DFT results

At the LDA level, a 2D form of chromium thiobromide (CrSBr) in #59 (1-layer) shows an ionization potential of 5.8 eV.

According to r2SCAN, a substitutional tin impurity at the thallium site (Sn(Tl)) (site 2 of 3) in Th-Tl compound Th3Tl5 in #63 (1 out of 20) has a lattice constant a of 10.38 Å, a lattice constant b of 8.383 Å, a lattice constant c of 10.46 Å, a mean distance from the doped site to its 10 nearest neighbours of 3.305 Å and a change in volume per atom of -0.140 %.